Simulation summary

RbNa2P (Pmmn, No. 59) / PBEsol / Hill-averaged shear modulus GH 9.80 GPa / Young's modulus (Voigt–Reuss–Hill average) 24.71 GPa / polycrystalline Poisson's ratio ν (Hill average) 0.260 / polycrystalline P-wave velocity 3.624 km/s / vt (polycrystal) 2.063 km/s / Debye characteristic temperature from elastic data 221.5 K
Ca3In3Sn2 (Cmcm, No. 63) / PET-OMat-S (machine-learned potential) / Hill-averaged shear modulus GH 11.51 GPa / Young's modulus (Voigt–Reuss–Hill average) 31.19 GPa / polycrystalline Poisson's ratio ν (Hill average) 0.355 / polycrystalline P-wave velocity 3.197 km/s / vt (polycrystal) 1.515 km/s / Debye characteristic temperature from elastic data 165.0 K
HgGa2Te2Se2 (P1, No. 1) / PET-OMAD-S (machine-learned potential) / Hill-averaged shear modulus GH 17.53 GPa / Young's modulus (Voigt–Reuss–Hill average) 44.32 GPa / polycrystalline Poisson's ratio ν (Hill average) 0.264 / polycrystalline P-wave velocity 2.946 km/s / vt (polycrystal) 1.668 km/s / Debye characteristic temperature from elastic data 181.1 K
Ba2Rh (P-3m1, No. 164) / PET-MAD-S 1.6 (machine-learned potential) / Hill-averaged shear modulus GH 7.24 GPa / Young's modulus (Voigt–Reuss–Hill average) 18.08 GPa / elastic constant C11 32.90 GPa / elastic constant C12 12.75 GPa / elastic constant C13 6.88 GPa / elastic constant C33 10.32 GPa
Y3Cu2 (Cmmm, No. 65) / MACE-MPA-0 (machine-learned potential) / Hill-averaged shear modulus GH 20.73 GPa / Young's modulus (Voigt–Reuss–Hill average) 54.37 GPa / polycrystalline Poisson's ratio ν (Hill average) 0.311 / polycrystalline P-wave velocity 3.744 km/s / vt (polycrystal) 1.959 km/s / Debye characteristic temperature from elastic data 225.5 K
Ba8CaSe3Te6 (P31m, No. 157) / PET-MAD-S 1.6 (machine-learned potential) / Hill-averaged shear modulus GH 20.19 GPa / Young's modulus (Voigt–Reuss–Hill average) 50.54 GPa / maximum zone-centre vibrational frequency of the computational cell 161.9 cm^-1 / mixing energy relative to Ca3SeTe2 and Ba3SeTe2 in the P-3m1 structure 15.93 meV/atom / polycrystalline Poisson's ratio ν (Hill average) 0.251 / polycrystalline P-wave velocity 3.501 km/s
MgCd2Zn2Se5 (R3m, No. 160) / MACE-MPA-0 (machine-learned potential) / Hill-averaged shear modulus GH 16.99 GPa / Young's modulus (Voigt–Reuss–Hill average) 45.36 GPa / elastic constant C11 73.33 GPa / elastic constant C12 33.51 GPa / elastic constant C13 28.74 GPa / elastic constant C33 83.19 GPa
Pb3SSeTe (C2/m, No. 12) / SevenNet-0 (machine-learned potential) / Hill-averaged shear modulus GH 18.94 GPa / Young's modulus (Voigt–Reuss–Hill average) 49.17 GPa / polycrystalline Poisson's ratio ν (Hill average) 0.298 / polycrystalline P-wave velocity 2.917 km/s / vt (polycrystal) 1.565 km/s / Debye characteristic temperature from elastic data 166.0 K